formula	case	theory	remark	result
Ru(cyclo[C(CH2CH3)CCHCHCH])(dmpd) adsorbed on Ru(10-15)	dmpd: 2,4-dimethylpentadienyl	rev-vdW-DF2	this method missed its lab check	formation energy w.r.t. Ru(s) + CH4(g) + H2(g) 9.04 eV
Ni(acac) adsorbed on Si-terminated NiSi2(111)	acac: acetylacetonate	rev-vdW-DF2	this method missed its lab check	formation energy ΔE_f with respect to solid nickel and gaseous CH4, H2O and H2 3.59 eV
N on O's site in amorphous InGaZnO4	at an O site originally bonded to Ga at 1.89 Å, Zn at 2.07 Å, In at 2.13 Å, Zn at 2.15 Å, Fermi level at the conduction band minimum, against ½N2 and ½O2	DFT (r2SCAN)	a learned potential made the glass; not checked against measurements, and a related check on crystals missed; one site in one model	E_form, charge state +1 5.21 eV; E_form, charge state -1 4.23 eV
CCHCHCCHC on Ir(111)	-	rev-vdW-DF2	this method missed its lab check	formation energy relative to CH4(g) and H2(g) 5.84 eV